* TiBr₂ in P3̄m1: r²SCANh volume 28 Å³/atom